First-principles data

When Re_Y in Al3YN4 (Cm) (alloy with ordered site occupancies) is calculated with HSE06, the distance from the Re atom to its nearest neighbour, N (charge +4) is 1.79 Å, the displacement of the Re atom from the lattice site (charge +4) is 0.04 Å, the distance from the Re atom to its nearest neighbour, N (charge +3) is 1.83 Å, the displacement of the Re atom from the lattice site (charge +3) is 0.03 Å, the distance from the Re atom to its nearest neighbour, N (charge +2) is 1.90 Å and the displacement of the Re atom from the lattice site (charge +2) is 0.12 Å.